First-principles data

Formula & Space group & Functional & Long-wavelength refractive index & Optical dielectric constant & Index of refraction n for 589 nm light & Long-wavelength refractive-index anisotropy & Birefringence at 589 nm & Direct-transition absorption onset at α = 1 × 10⁴ cm⁻¹ [eV] \\
\hline
tetragonal I$_4$PtRb$_2$ & No. 139 & r2SCAN+rVV10 shifted to the HSE06 gap & 1.93 & 3.73 & 2.01 & 0.284 & 0.353 & 3.33 \\